DFT results

## KAl2BiO6 [R3], at 8 GPa
DFT (PBEsol) results
theoretical band gap E<sub>g</sub>: 0.36 eV

## ScAgSeTe [R-3m, rhombohedral], at p = 0.5 GPa
DFT (PBEsol) results
lowest ω<sub>opt</sub>(Γ) (< 0 if imaginary): 56.77 cm-1